DFT results

Task: estimate the r²SCAN result for the Mg$_2$Pd$_4$AuBi(11-20) surface (R-3m) (d$_{slab}$ = 4.5 Å).
Answer: γ$_{surf}$ 0.96 J m-2

Q: What does GAM give for a silver-on-copper substitution (next to 8 Cu) in Pd$_3$Cu$_4$ (R-3) (1/16 substitution)?
A: The substitution energy E$_{sub}$ is 0.08 eV.

Q: What does mTASK give for Ba$_2$GeO$_2$Te$_2$ (P2$_1$/m) (remark: doubtful)?
A: The hole conductivity effective mass (directional harmonic mean) is 0.928 m_e.

Q: What does HSE06 give for the Cr$_8$Ru$_5$(10-11) surface (R-3m) (d$_{slab}$ = 7.9 Å) (remark: doubtful: it includes the strain energy of another functional's geometry)?
A: The γ$_{surf}$ is 3.11 J m-2.

Task: estimate the LDA result for the BaAl$_2$Si$_2$(101) surface (I4/mmm) (d$_{slab}$ = 12.0 Å).
Answer: electronic DOS in a window of about ±0.2 eV centered on the Fermi energy 0.364 states/eV per atom

Task: estimate the HSE06 result for the ruthenium dioxide(001) surface (C2/m) (d$_{slab}$ = 10.8 Å) (remark: doubtful: it includes the strain energy of another functional's geometry).
Answer: γ$_{surf}$ 1.07 J m-2

Task: estimate the PBEsol result for RbCl3 (R-3m).
Answer: elastic stiffness coefficient c$_{11}$ 10.63 GPa, elastic stiffness coefficient c$_{12}$ 8.32 GPa, elastic stiffness coefficient c$_{13}$ 7.82 GPa and elastic stiffness coefficient c$_{33}$ 15.49 GPa

Q: What does r²SCAN give for the (11-20) surface of In4P3Sb (R3m) (6.4 Å film)?
A: The conduction band minimum below the vacuum level is 4.45 eV.